First-principles data

TaRh3 in P63/mmc, (0001) surface, 11.0 Å film / r2SCAN+SOC / work function: 4.89 eV
Ba2Cu3O5 in Cmmm, (100) surface, 7.9 Å film / optPBE-vdW / work function: 4.22 eV
RhNiCuGa, (110) film, about 8 Å thick, with Mn for the outermost Cu / GGA-PBEsol / work function: 4.81 eV
LaCu₂P₂, (101̄1) surface slab, ca. 12 Å thick, in the ordered crystal's own setting / GGA-PBEsol / work function: 4.06 eV
orthorhombic TaPd₃(001) surface in Pmmn, no. 59, 14.5-Å-thick slab / HSE / work function: 4.77 eV
Sc6As2S in C2/m, (110) surface, 14.1 Å film / GGA-PBEsol / work function: 3.41 eV
tetragonal V₄Mo₅(110) surface in I4/mmm, no. 139, 19.4-Å-thick slab / GGA-PBEsol / work function: 4.69 eV
Ni5Ge in Cmmm, (100) surface, 10.6 Å film / r²SCAN / work function: 4.87 eV
TaSnPtS₆, two-dimensional structure / GGA-PBEsol (remark: doubtful) / work function: 5.27 eV
monoclinic Sr₄GaBi(010) surface in C2/c, no. 15, 14.7-Å-thick slab / GGA-PBEsol / work function: 2.61 eV
HfNbAg in P4/nmm, (100) surface, 8.5 Å film / HSE / work function: 3.62 eV
cubic ordered CoGa₀.₅Al₀.₅(110) surface in Fm3̄m, no. 225, 6.0-Å-thick slab / r²SCAN (remark: doubtful: the cells may be in different spin or electronic states, so their differences needn't come from the stated change) / work function: 4.87 eV